## YIrO4 in P2_1/c, neutral V_O, oxygen-rich environment
DFT (r2SCAN) results
energy of formation: 2.77 eV

## Sc3Zr2N4 in C2/m, neutral V_N, nitrogen-rich environment
DFT (r2SCAN) results
energy of formation: 4.47 eV

## Co2SiO4 in Imma, neutral O vacancy, O-rich
r2SCAN+U results
energy of formation: 4.72 eV

## Ti3N2 in C2/m, neutral V_N, nitrogen-rich environment
DFT (r2SCAN) results
energy of formation: 4.07 eV